At the r²SCAN level, InNiF6 in R-3 (+1.5% uniaxial strain along [0001]) shows a largest atomic spin magnetic moment of 2.247 μB, a strain energy E_s of 0.565 meV per atom and an axial stress under uniaxial loading (tensile positive) of 0.972 GPa. According to r²SCAN, rhombohedral Ir4Sb4TeSe3 in R3 has an enthalpy of formation of -0.51 eV atom⁻¹. According to PET-OMat-S (machine-learned potential), Hf2N2Se in P63/mmc (+0.75% biaxial strain in the (0001) plane) (remark: without LO-TO splitting) has a highest phonon wavenumber at q = 0 (without LO–TO splitting) of 652 cm^-1. At the LDA level, tetragonal tungsten germanide WGe in P4/nmm shows a volume per atom of 14.8 Å³/atom.